Simulation summary

Q: What does r2SCAN give for SrCoIrB2 in I-4m2?
A: The orbital-resolved DOS at EF for Sr 4d (eV⁻¹ per Sr atom) is 0.16, the orbital-resolved DOS at EF for Co 3d (eV⁻¹ per Co atom) is 0.32, the orbital-resolved DOS at EF for Ir 5d (eV⁻¹ per Ir atom) is 0.11 and the orbital-resolved DOS at EF for B 2p (eV⁻¹ per B atom) is 0.11.

Task: estimate the HSE06 result for Na2Os2O7 in Imma.
Answer: computed band-gap energy 0.74 eV

Q: What does r²SCAN+rVV10 give for C17H13ClN2O in P-1, #2?
A: The mean Bader basin volume V_Bader of C is 10.6 Å3, the mean Bader basin volume V_Bader of H is 6.0 Å3, the mean Bader basin volume V_Bader of O is 16.4 Å3, the mean Bader basin volume V_Bader of N is 13.6 Å3 and the mean Bader basin volume V_Bader of Cl is 30.9 Å3.

Task: estimate the HSE06 result for AgNa3Pu2Se6 in C2/m, #12.
Answer: computed minimum vertical gap between the valence and conduction bands 1.00 eV

Q: What does r2SCAN give for Mo3NPd in Cmmm, #65?
A: The E_form is -0.16 eV atom⁻¹.

Task: estimate the r2SCAN result for HfRhPd2 in P4/mmm.
Answer: E_form -0.82 eV atom⁻¹

Task: estimate the r²SCAN+rVV10 result for SSiTe in P2_1/c, #14.
Answer: conduction-band effective mass 0.70 m_e

Task: estimate the r2SCAN result for copper aluminum diselenide (CuAlSe2) in R3m, #160.
Answer: ε2^inter(0.5 eV) 1.5, ε2^inter(0.75 eV) 0.70, ε2^inter(1 eV) 0.50, ε2^inter(1.25 eV) 0.60, ε2^inter(1.5 eV) 0.73 and ε2^inter(2 eV) 2.4

Q: What does r²SCAN+rVV10 give for Cl6CsInMg in P312, #149?
A: The magnitude of the Mg quadrupole coupling constant is 0.052 MHz, the frequency of the uppermost Mg NQR line is 0.016 MHz, the main component Vzz of the EFG tensor at In is 0.22 ×10²¹ V/m², the asymmetry parameter of the electric field gradient at In is 0.00, the magnitude of the In quadrupole coupling constant is 4.17 MHz and the frequency of the uppermost In NQR line is 0.695 MHz.

Task: estimate the r2SCAN result for the 193Ir Mössbauer spectrum of CoIr4Ru in Cmc2_1, #36.
Answer: average Mössbauer isomer shift (IS) referenced to iridium metal 0.50 mm/s

Task: estimate the r²SCAN+rVV10 result for BaCdSb2 in I4/mmm, #139 (remark: metallic, and in good metals electrons carry most of the heat).
Answer: Pugh's ratio B/G 1.50, longitudinal wave speed cL 3.43 km s⁻¹, transverse sound velocity 2.04 km s⁻¹, average acoustic velocity 2.26 km s⁻¹, Debye temperature TD 212 K and κph,min 0.42 W m-1 K-1

Task: estimate the r²SCAN+rVV10 result for Ge3PtTe4Y8 in R-3m, #166.
Answer: ωp 1.74 eV, root mean square (RMS) electron velocity on the Fermi surface 2.97 ×10⁵ m/s, electrical resistivity times electron MFP 51.4 ×10⁻¹⁶ Ω m², ħω_p,min 1.72 eV, maximum Drude plasma frequency 1.77 eV and best-axis ρλ 48.1 ×10⁻¹⁶ Ω m²